With DFT-r2SCAN, we obtain for the 193Ir Mössbauer spectrum of WIr5Ga4 (P4/mmm) a ⟨δ⟩ relative to Ir metal of -0.57 mm/s. Calculations on LaNiIrAs2 (P4/nmm) with DFT-r2SCAN yield a CIE L* of 67, a redness (a*) of 6, a b* of -3 and a CIE 1976 a,b chroma of 7. Calculations on CdZn2PBr3 (Pm, monoclinic) with r2SCAN+rVV10 yield a bulk modulus B_0 of 29 GPa. With DFT-HSE06, we obtain for the titanium niobium sulfide TiNb3S6 (P6322, hexagonal) a smallest principal electron effective mass of 0.64 mₑ, a m_e* (heaviest direction) of 1.1 mₑ, an electron DOS effective mass of 0.57 mₑ, an effective DOS N_c (T = 300 K) of 1.1e+19 cm^-3, an effective mass of a hole (m*_h) of 0.23 mₑ and a hole effective mass along the lightest direction of 0.21 mₑ. Calculations on the calcium tin oxide CaSnO3 (R-3c, rhombohedral) with DFT-r2SCAN yield a formation energy relative to the convex hull of 35 meV atom⁻¹, a cohesion energy of 5.24 eV atom⁻¹, a density ρ of 5.48 g/cm³ and a formation enthalpy with spin-orbit coupling of -2.460 eV atom⁻¹. As measured, CaSnO3 (perovskite type, Pnma) has a density of 5.572 g/cm³ (X-ray cell volume). With r2SCAN+rVV10, we obtain for LaYNBr3 (C2/m, monoclinic) a first-neighbor distance r(Y–N) of 2.23 angstrom, a first-neighbor distance r(La–N) of 2.43 angstrom, a first-neighbor distance r(Y–Br) of 2.92 angstrom and a first-neighbor distance r(La–Br) of 3.03 angstrom. Calculations on the rubidium manganese vanadium sulfide Rb2MnVS4 (Fddd, orthorhombic) with r2SCAN+rVV10 yield a volume per atom of 27.2 Å³/atom. With DFT-r2SCAN, we obtain for hexagonal NiSe (P63/mmc, hexagonal) an electron DOS effective mass of 1.8 mₑ, an effective DOS N_c (T = 300 K) of 6.2e+19 cm^-3, an energy separation to the next conduction band of the same spin of 0.43 eV, an effective mass of a hole (m*_h) of 0.51 mₑ, a valence band DOS mass of 3.3 mₑ and a hole effective density of states (Nv) at 300 K of 1.5e+20 cm^-3. With r2SCAN+rVV10 shifted to the HSE06 gap, we obtain for the cesium rubidium zinc antimonide CsRbZn2Sb2 (P-3m1, trigonal) a computed offset of the absorption onset above the band gap of 0.03 eV, a direct absorption onset at α = 10 μm⁻¹ of 1.55 eV and an ideal solar cell efficiency η (thickness L = 0.5 μm, direct absorption) of 31.8 %. Calculations on Hf5Sn4 intermetallic (P63/mcm, hexagonal) with DFT-r2SCAN yield a resistivity–mean free path product along the worst axis of 31.6 ×10⁻¹⁶ Ω m². Calculations on the sodium silver bismuth sulfide NaAg2Bi3S6 (C2/m, monoclinic) with DFT-r2SCAN yield a ⟨q_Bader⟩(Na) of 0.86 e, a ⟨q_Bader⟩(Ag) of 0.50 e, a ⟨q_Bader⟩(Bi) of 1.35 e and a ⟨q_Bader⟩(S) of -0.98 e. With DFT-r2SCAN, we obtain for Li4Y5Tl4 intermetallic (I4/m, tetragonal) an average volume of lithium atoms by Bader partitioning of 4.2 Å³, an average volume of yttrium atoms by Bader partitioning of 20.9 Å³ and an average volume of thallium atoms by Bader partitioning of 51.5 Å³.